| Formula | Symmetry | Case | Method | Frequency below which heat is carried in 100 nm grains (50%) [cm-1] | Frequency below which heat is carried in 100 nm grains (90%) [cm-1] |
|---|---|---|---|---|---|
| beta-YF3-type YbF3 | - | absolute temperature 600 K | r²SCAN | 63 | 201 |
| HgB4O7 | Pmn21, No. 31 | absolute temperature 600 K | r²SCAN | 316 | 687 |
| Tl3Sc3PaS8 | R-3m, No. 166 | absolute temperature 600 K | r²SCAN+rVV10 | 71 | 253 |
| Ca5Sn2P6 | Pbam, No. 55 | absolute temperature 300 K | r²SCAN | 64 | 159 |
| Tl2PtCl6 | Fm-3m | at 300 K | r²SCAN+rVV10 | 27 | 160 |
| GaGeS | R-3m, No. 166 | absolute temperature 600 K | r²SCAN+rVV10 | 76 | 133 |
| zeta-V2O5 | - | absolute temperature 600 K | r²SCAN | 84 | 451 |
| Mg3NiO4 | Cmmm, No. 65 | absolute temperature 600 K | r²SCAN+U | 191 | 419 |
| NaAlO2 | Pna21, No. 33 | absolute temperature 600 K | r²SCAN | 89 | 336 |
| Sr2ZnAs2 | Cmc21 | at 600 K | r²SCAN+rVV10 | 44 | 137 |
| MnHfSe4 | P2/m | at 300 K | r²SCAN+rVV10 | 47 | 118 |
| Cs4Mg3H10 | Cmce, No. 64 | absolute temperature 300 K | r²SCAN | 37 | 74 |